Computed values

| Formula | Space group | Theory | Static Kurtz–Perry coefficient d_KP [pm/V] | Directional maximum of static d_SHG for like polarizations [pm/V] |
|---|---|---|---|---|
| lithium zinc bromide | Pmn21, orthorhombic | r²SCAN, static, by perturbation theory | 0.65 | 1.17 |